zircon-type HfSiO4, cobalt dopant on a hafnium site (Co_Hf), M_tot = 6 μ_B at q = +1, M_tot = 5 μ_B at q = 0 by HISS (remark: the same atoms are lower as another defect; the spin is unsure; from an extrapolated curve; such values missed their lab check) -> relaxation energy in charge state +1, from the equilibrium geometry of charge state 0 1.45 eV, S (q = +1, from the q = 0 geometry) 40
gaseous BMe2(NH2), name: aminodimethylborane by binary-encounter-Bethe (BEB) theory on G0W0 levels//ωB97X-D3(BJ) (remark: not checked against measurements) -> total electron ionization cross section at 12 eV 0.215 Å², total electron ionization cross section at 15 eV 1.29 Å², total electron ionization cross section at 20 eV 3.87 Å², total electron ionization cross section at 30 eV 7.61 Å², total electron ionization cross section at 50 eV 10.6 Å², total electron ionization cross section at 70 eV 11.2 Å²
clean Mo(110), band of the bend of CH bonded to two C and Mo (mixed with the bend of CH bonded to two C and two Mo; the 3rd highest in wavenumber of 6 such; 2 modes per cell) at the reacting site after the step aniline → NHPh* + H* (aniline dissociates at a bond to H), cell area 1.1 nm² by r²SCAN+rVV10 (remark: the product may have lower forms) -> share of the assigned vibration in the band 49 %
clean AlSb(110), reaction AsH3(g) → AsH2* + H* (dissociative adsorption; AsH2 goes to the Al atom and H to the Sb atom) at two bonded surface atoms (bare Al and bare Sb), 1.61 nm² cell by r²SCAN+rVV10 -> d(As–Al) at the TS (bond formed) 2.56 Å, d(H–Sb) at the TS (bond formed) 2.06 Å, d(As–H) at the TS (bond cleaved) 2.09 Å, lower bound on the imaginary vibrational wavenumber of the transition state 504 1/cm
HfO2 in Pca21, Sc on Hf's site next to interstitial H, charge -2, C1 symmetry, local vibrational mode: the 2nd highest of 3 by PBEsol at r²SCAN's lattice -> harmonic vibrational frequency 1324 1/cm
amorphous indium gallium oxide with an atomic In:Ga ratio of 1:1, O atom (of a hydroxyl; neighbours Ga at 1.90 Å (which has 5 O), In at 2.08 Å (5 O); H at 0.966 Å; 0.97 Å from the defect) at interstitial H (charge +1; as a hydroxyl; nearest metals In at 2.5 Å, Ga at 2.5 Å, Ga at 2.7 Å, Ga at 3.1 Å and Ga at 3.1 Å) by HSE06 on r²SCAN geometries (remark: such values missed their lab check; a learned potential made the glass; includes a lasting rearrangement of the glass; the sign means little, as η is near 1) -> NQCC C_Q for ¹⁷O -6.89 MHz, electric field gradient asymmetry parameter 0.92
bixbyite In2O3 in Ia-3, Ti on In's site next to a vacancy of O, on the In site with 6 O neighbours at a mean 2.19 Å, net spin 1 μB at charge +2 and 0 μB at charge +1, in a metastable form at charge +1 by HISS (remark: a lower state was found; one charge is never the lowest (negative U); the pair isn't bound at some charges; such values missed their lab check) -> relaxation energy in charge state +2, from the equilibrium geometry of charge state +1 0.84 eV, S (q = +2, from the q = +1 geometry) 40, energy of the effective phonon mode at charge +2, 1D configuration coordinate for the +2/+1 transition 17 meV, energy of the effective phonon mode at charge +1, 1D configuration coordinate for the +2/+1 transition 17 meV
interstitial H near the interface of SiO2 on the polar faces of 4H-SiC (model 3), 2.4 Å into the amorphous SiO2 from interface 2, the C face, (000-1), of 4H-SiC against SiO2, bonded to 1 O at charge +1, bonded to 1 O at charge -1 by HISS (remark: one site in one model; includes a wider rearrangement of the stack; its rebonding leaves an atom further out short of a bond; involves a charge that breaks a bond of the interface's own; the H stays a proton, with its electrons on the stack's own atoms; its depth differs with its charge; the same calculation in HSE06 missed its lab check) -> trap energy ET − EV for the +1/0 transition, with EV of 4H-SiC 1.34 eV
SnF4(001), reaction Sn* + 4 F* + 4 CH3COOH(g) → Sn vacancy + Sn(CH3COO)4(g) + 4 HF(g) at a top Sn atom (originally bonded to 6 F), 1.65 nm² cell by rev-vdW-DF2//r²SCAN+rVV10 (remark: r2SCAN+rVV10 missed its lab check on which materials etch) -> overall reaction energy per atom removed 2.75 eV
substitutional In on the W site in amorphous W2C, averaged over sites by RPBE on r²SCAN geometries (remark: not checked against measurements; a learned potential made the glass; only 1 site gave a value; sites were chosen for an easy hop of the host's atom) -> binding energy to a neighboring W vacancy (positive = attractive) -0.41 eV, migration barrier into a neighboring W vacancy 0.64 eV, ΔQ relative to W self-diffusion (ΔEm − Eb, vacancy mechanism, Eb > 0 for attraction) 0.07 eV
clean C54-TiSi2(001), surface Ti atom (bonded to H and 8 Si, and to B of the adsorbate; level with the adsorbate-free surface's top heavy atom) beside intact adsorbed BH3, at a coverage of 0.64/nm² by RPBE ΔSCF on r²SCAN+rVV10 geometries (remark: its lab check passed, but had no case like this; the thin slab distorts; the surface is metastable, as it has a lower form; a bond of the surface opens) -> Ti 2p3/2 relative binding energy (substrate line set to zero) 0.58 eV
interstitial N at the metastable form of the coincidence interface of NiAl(110) with N-terminated wurtzite AlN(000-1), most stable interstitial site that displaces no host atom, one solute atom per 0.93 nm², matched at 8:11 surface cells, rotated by 12.4°, AlN strained by 3.7% and -2.7% by DFT (r2SCAN) (remark: not checked against measurements; an idealized interface, with no sites tried inside the AlN; the clean interface may be only metastable; may depend strongly on the coverage) -> segregation energy relative to an interstitial site in bulk NiAl (negative = favourable) -1.72 eV
substrate-free Hf0.5Zr0.5O2 film 4 cation layers thick, cut parallel to the (110) plane of the non-polar Pbcn crystal, hkl relative to a 5.0 Å × 5.7 Å × 5.2 Å cell, alternating Hf and Zr cation planes, each surface covered with 3 H2O per 39 Å² cell by one-shot HSE06 on r²SCAN+rVV10 orbitals and geometries (remark: not checked against measurements; it may have no barrier to the lower form; some molecules are loosely bound and turn easily; sensitive to the arrangement of H; only metastable; the k-mesh can miss a band edge) -> ionization energy of the surface with the higher vacuum level 8.11 eV, ionisation potential referenced to the lower of the two faces' vacuum levels 7.55 eV, E_vac − E_CBM at the surface with the higher vacuum level 1.71 eV, E_vac − E_CBM on the side where the vacuum level is lower 1.15 eV, theoretical bandgap (counting any surface states) 6.4 eV
MgZnO2 in Pmc2_1, palladium dopant on a magnesium site (Pd_Mg), ordered phase of the alloy by hybrid DFT (HSE06) -> ZPL position for electron capture by a center of charge +1 2.26 eV, relaxation energy E_rel (electron capture, initial charge +1) 0.88 eV, ⟨ħω⟩ (e⁻ capture, initial q = +1) 69 meV, Huang–Rhys factor (lower bound) for electron capture in the +1 charge state 12.9, classical electron capture barrier ΔEb (initial charge +1) 0.54 eV, luminescence band maximum for radiative capture of an electron by the defect with charge +1 1.38 eV
h-BN, silicon dopant on a boron site neighboring a silicon dopant on a boron site (Si_B–Si_B), at the measured lattice, charge +1, spin 1/2, about C1 symmetry, nucleus: N with 1 B at 1.43 Å and 2 Si at 1.65 to 1.71 Å, 1.71 Å from the atom with the most spin by PBEsol on HSE06 geometries -> ¹⁴N isotropic hyperfine coupling constant 19.7 MHz, ¹⁴N anisotropic hyperfine constant b (A∥ = a + 2b) 3.79 MHz, ¹⁴N nuclear quadrupole coupling constant -1.72 MHz, ∫(ρ↑ − ρ↓) dV over the atom's Voronoi cell 0.076 electrons
low quartz (SiO2), oxygen divacancy (V_O–V_O), net spin moment: 1 μB for charge +3, 0 μB for charge +2, metastable defect configuration for charge +2 by hybrid DFT (HSE06) (remark: one charge is never the lowest (negative U); an unsure charge correction; such energies were too low in their lab check) -> Eem for electron capture at q = +3 (vertical, if radiative) 3.15 eV, vertical photoionization energy for electron emission from charge state +2 7.73 eV, vertical emission energy for radiative capture of a hole by the defect in charge state +2 0.09 eV, vertical optical ionization energy, hole to the valence band, initial charge state +3 4.67 eV
single Ti atom adsorbed on clean NiAl(110) by transition-state theory on rev-vdW-DF2 with r²SCAN+rVV10's prefactor (remark: the same calculation in r2SCAN+rVV10 missed its lab check on barriers) -> single-path hopping rate in the second most favourable direction at 25 °C 4.2 s⁻¹, single-path hopping rate in the second most favourable direction at 100 °C 1000 s⁻¹, single-path hopping rate in the second most favourable direction at 250 °C 530000 s⁻¹, single-path hopping rate in the second most favourable direction at 400 °C 1.7e+07 s⁻¹
Cl_O defect in a-Ga-Zn-O (Ga/Zn = 2/1), averaged over sites by HSE06 (relaxed in HSE06) (remark: a learned potential made the glass; not checked against measurements) -> Fermi level, counted upwards from the conduction band minimum, at which the ion takes two electrons and parts into a neutral O vacancy and a distant ion (charge +1) 0.02 eV
NaCl in Fm-3m, [110] tensile deformation with full transverse and shear relaxation by DFT (r2SCAN) -> transverse strain ε⊥ orthogonal to [001] and the load under an applied tensile strain of 15% -3.8 %, transverse strain ε⊥ orthogonal to [001] and the load under an applied tensile strain of 17.5% -4.1 %, transverse strain ε⊥ orthogonal to [001] and the load under an applied tensile strain of 18.1% -4.1 %, transverse strain ε⊥ orthogonal to [001] and the load under an applied tensile strain of 18.8% -4.1 %, transverse strain ε⊥ orthogonal to [001] and the load under an applied tensile strain of 20% -4.1 %
amorphous In-Ga-Zn oxide (In:Ga:Zn = 1:3:6), Zn atom (bonded to 4 O; 3.54 Å from the defect) at an O vacancy (charge +2; the missing O was bonded to 1 In and 3 Zn; nearest metals Zn at 2.2 Å, Zn at 2.2 Å, Zn at 2.3 Å, In at 2.4 Å and Zn at 3.0 Å) by LAK on r²SCAN geometries (remark: such values missed their lab check; a learned potential made the glass; includes a lasting rearrangement of the glass) -> ⁶⁷Zn quadrupole coupling C_Q (eQV_zz/h) 13.7 MHz
interstitial Cl in a non-crystalline In-Ga-Zn mixed oxide (In:Ga:Zn = 5:1:3 by moles of metal), at a site where it rests at charge -1 as a chloride ion, with Cl bonded to Zn at 2.32 Å, In at 2.64 Å, Zn at 2.69 Å, Zn at 2.76 Å, Fermi level at the conduction band minimum, against ½Cl2 by HISS (remark: a learned potential made the glass; not checked against measurements; one site in one model; includes a lasting rearrangement of the glass) -> defect formation energy E^f[X^q] for q = -1 -1.88 eV
substitutional Si on the Se site in freestanding 1T-HfSe2 monolayer by r²SCAN+rVV10 (remark: a lower bound, as the guest's own compounds aren't counted; not checked against measurements) -> formation energy in charge state 0, Hf-rich conditions, with Si in equilibrium with diamond-structure Si 2.53 eV, formation energy in charge state 0, Se-rich conditions, with Si in equilibrium with diamond-structure Si 4.73 eV
GaAs(110) slab, initially bare, with F surface coverage of 4.4 atoms per square nanometre, reaction 1/2 F2(g) → F(surface), 1.35 nm² surface cell by rev-vdW-DF2//r²SCAN+rVV10 (remark: r2SCAN+rVV10 missed its lab check on metals; a rebuilt layer, which a real surface needn't reach) -> avg. reaction energy, zero to current coverage -3.33 eV, average reaction energy from 3.0 per nm² to this coverage -3.11 eV
Ga DB backed by three N atoms near the interface of SiO2 with the polar faces of Al0.25Ga0.75N, 0.6 Å into the Al0.25Ga0.75N from interface 1, the metal face, (0001), of Al0.25Ga0.75N against SiO2, total charge 0, reaction: Ga-H + H′2 → Ga-H′ + HH′ by hybrid DFT (HSE06) (remark: one path at one site in one model; more than one step, with one saddle converged; not checked against measurements) -> TS energy vs. isolated neutral passivated site + H2(g) 0.61 eV
the aqueous oxidation of the Si-Ge bond of SiH3-GeH3 (a cluster model of SiGe) by peracetic acid with HF, 3 further explicit waters, etchant at 1 mol/L, its parts already together, one-step oxidation by r²SCAN-D4/SMD//B3LYP-D4 (remark: this method missed its lab check; ωB97M-V's barriers for Ge and SiGe are far above those from measured etch rates) -> Δ‡G at 25 °C (greatest increase from the reactants or any preceding local minimum) 77.1 kJ/mol, lg(k/s⁻¹) per bond from Eyring theory at 25 °C and c(preassociated etchant) = 1 mol/L -0.7
Al,Sc-codoped polar orthorhombic (Pca2_1) HfO2 with Al on 3.12% and Sc on 3.12% of the cation sites and compensating vacancies on 1.56% of the O sites, fully relaxed, single Hf30AlScO63 SQS by DFT-PBEsol -> direction-averaged clamped-strain static permittivity 22.0, static relative permittivity εr along the long axis a at constant strain 19.5, static dielectric constant along b at fixed strain 24.2, static dielectric constant parallel to the polarization axis c at constant strain 22.3
IrAl in Pm-3m, germanium diffusing by the vacancy mechanism, occupying the Al lattice site, associated with a missing Al atom by DFT (r2SCAN) -> QTAIM charge of Ge in the ground-state configuration 0.69 e, magnetic moment of Ge in the lowest-energy state 0 μ_B, ground-state relaxation volume -5.6 Å³, closest Ge-Ir contact in the lowest-energy structure 2.53 Å, closest Ge-Al contact in the lowest-energy structure 3.02 Å
amorphous-phase Zr2Al2O7, one Ar atom, at one cell's bottleneck, in a ring of 4 Al, 1 Zr and 5 O atoms, centred 2.17 Å from the nearest atom of the undisturbed glass, closest contact Ar to O 2.39 Å by r²SCAN+rVV10 (remark: not checked against measurements; a learned potential made the glass; bonds of the glass change; a lower path may be missing) -> permeation barrier (highest point on the lowest-barrier path through the glass, relative to the free gas) 5.25 eV, diffusion activation energy ED (maximum along the most favourable pathway through the glass, measured from the most stable site) 4.17 eV, ZPE-corrected minus uncorrected permeation barrier 0.04 eV
Co in P6_3/mmc, free-standing (0001) nanofilm (thickness 1.19 nm), 6 atomic layers thick, top surface covered by an ordered hydrogen overlayer at 9.6 atoms nm⁻², T = 300 K, current ∥ [1-100] by RPBE on rescaled PBEsol geometries (remark: not checked against measurements) -> ballistic Landauer conductance per width 16.1 G₀/nm, ballistic conductance normalised to cross-sectional area 1.02 ×10¹⁵ S/m², Sharvin conductance per unit area relative to the bulk value 0.986, conductivity normalised by its bulk value at the same constant τ 0.909, majority-spin ballistic conductance fraction G_maj/(G_maj + G_min) 45 %
an extra S atom in amorphous WSi2, in one cell, at the most stable site, with nearby atoms W 2.34, W 2.40, W 2.40, Si 2.41 Å away by DFT (r2SCAN) (remark: a most stable site has a host atom moved to another place, and a lower one may have been missed; a learned potential made the glass) -> S vibrational frequency (frozen host, lowest of three modes) 271 1/cm, median of the three sulfur vibration frequencies in the frozen-host approximation 358 1/cm, vibrational frequency ν_max of S (highest of 3 modes, fixed host) 396 1/cm
hexagonal La2O3 in P-3m1, Sr on La's site next to a vacancy of O, in its lowest form at each charge by hybrid DFT (HSE06) (remark: the supercell may bias an open shell's anisotropy; not checked against measurements) -> dE_f/dε for biaxial strain in the (001) plane, tension positive, q = 0 -95 meV/%, strain derivative of the defect formation energy for uniaxial stress along [100] (tensile strain positive), charge state 0, minimum over defect orientations -26 meV/%, rate of change of the formation energy with uniaxial-stress tensile strain along [100], q = 0, highest value over orientations -11 meV/%
CoSi2 in Fm-3m, Cr on Si's site by DFT (r2SCAN) (remark: not checked against measurements) -> heat of solution of chromium (references: bulk Cr and bulk Si) 0.91 eV